Computed values

| Crystal | Space group | Case | Functional | Remark | Result |
|---|---|---|---|---|---|
| Sc-Pd-Pb compound ScPd2Pb | Fm-3m | - | MACE-MPA-0 (machine-learned potential) | - | formation energy per atom -0.66 eV per atom |
| TiGeO4 | C2/m | (110) surface, 7.0 Å film | HSE06 | - | surface energy γ 0.59 J/m^2 |
| Hg2Zn3S3Se2 | R3m | neutral Zn interstitial, 40-atom cell, from the pure elements | LDA | doubtful: it includes the strain energy of another functional's geometry | E_form 1.69 eV |
| gold gallium telluride AuGaTe2 | I-42d | - | r2SCAN | - | calculated density 7.214 g cm⁻³; mean NN distance 2.675 angstrom; unit-cell edge length a 6.256 angstrom; lattice parameter c 12.28 angstrom; average distance d_avg from Ga to the 4 nearest atoms 2.658 angstrom |
| silver gold gallium oxide AgAu3Ga4O8 | R-3m | - | PBEsol | - | volume 11.9 A^3/atom |
| Pt2Ni | I4/mmm | (100) surface, 6.8 Å film | HSE06 | - | N(E) within ~0.2 eV of EF 0.359 states/eV per atom; spin polarisation in the vicinity of the Fermi level -4.35 %; largest on-site spin moment 1.437 μ_B |
| chromium tin oxide CrSnO4 | I-4m2 | (100) surface plane, film thickness 7.6 Å | r2SCAN | - | electron affinity 5.26 eV |
| KBr3 | P-1 | - | HSE12 | - | theoretical smallest direct gap 2.562 eV |
| ordered TiCl1.5I1.5 | Amm2 | - | PBEsol+DMFT | - | largest lasting magnetic moment of any d shell in the paramagnetic regime 0.587 μ_B; largest instantaneous d-electron local moment 1.480 μ_B |
| Sr-Pt compound SrPt3 | R-3m | Vac_Pt^0 (site 3 of 3), 36 atoms per supercell | r2SCAN | - | avg. 1NN radial relaxation around the defect (+ outward, − inward) -0.013 angstrom; largest displacement of a host atom 0.160 angstrom |
| CuAlSTe | Cc | Se_Te, 1 of 10 replaced | HSE06 | - | theoretical widest band gap in the vicinity of the Fermi level 2.441 eV; theoretical energy gap between occupied and unoccupied states 2.441 eV |
| tungsten molybdenum chromium nitride WMo2CrN4 | P-6m2 | Vac_W^0, 32 atoms per supercell | r2SCAN+SOC | - | N(E) within ~0.4 eV of EF 0.493 states/eV per atom |
| Mo-Pt compound MoPt | P4/mmm | (101) surface plane, film thickness 6.8 Å | r2SCAN | - | electron work function 5.16 eV |
| Pb2CdSe3 | P-3m1 | - | PBEsol | - | B0 59 GPa |
| wurtzite-stannite Cu2CdGeSe4(110) surface | - | film thickness 10.4 Å | HISS | - | electron affinity 3.66 eV |
| Mo-Ir compound MoIr3 | P63/mmc | - | LAK | - | N(E) within ~0.4 eV of EF 0.610 states/eV per atom |
| Ti-Ta compound Ti8Ta | I4/mmm | - | PBEsol | - | N(E) within ~0.2 eV of EF 1.585 states/eV per atom |
| Ti4CP2N | P-3m1 | (11-20) surface, 4.7 Å film | LDA | - | electron work function 4.11 eV |
| Ca-Au-Sn compound Ca3Au4Sn | R-3m | Vac_Ca^0 (14-fold site), 32-atom cell, μi = μi(pure element) | r2SCAN+SOC | doubtful: it includes the strain energy of another functional's geometry | E_form 2.15 eV |
| Co-Pt compound CoPt3 | I4/mmm | (100) surface plane, film thickness 5.7 Å | r2SCAN | - | magnetization M 0.78 Bohr magnetons per atom |
| tantalum niobium molybdenum phosphide TaNbMoP3 | Amm2 | Zr_Nb, 1 of 5 replaced | HSE12s | - | N(E) within ~0.4 eV of EF 0.220 states/eV per atom |
| SrCo2Zn3 | P6/mmm | - | PBEsol+DMFT | - | largest lasting magnetic moment of any d shell in the paramagnetic regime 0.611 μ_B; largest instantaneous d-electron local moment 1.429 μ_B |
| La3SeS2 | P-3m1 | Vac_La^0 (next to 6 S), 24-atom cell, μi = μi(pure element) | AM05 | doubtful: it includes the strain energy of another functional's geometry | E_form 2.85 eV |
| Zr-Rh-Al compound ZrRhAl5 | P4/mmm | Zn_Al (12-fold site), with 5% zinc | PBEsol+DMFT | - | largest lasting magnetic moment of any d shell in the paramagnetic regime 0.000 μ_B; largest instantaneous d-electron local moment 1.078 μ_B |